* ordered Hf2.5Zr0.5N2 [C2/m]: DFT-r2SCAN unscreened free-carrier plasma energy ħω_p 3.60 eV, smallest principal Drude plasma energy ħω_p 2.70 eV, lowest plasmon excitation energy 17.82 eV, quasi-static Q_LSPR (−ε_1/ε_2) at 633 nm 0.01, solar absorptivity of the opaque material 43 %, luminous transmittance T_lum for a 10 nm thin film 25 %